Formula, Space group, Method, Mean Bader basin volume (Ta) [Å³], Mean Bader basin volume (C) [Å³], Mean Bader basin volume (N) [Å³]
Ta₆C₃N, "R3, No. 146", r²SCAN, 13.9, 11.0, 10.0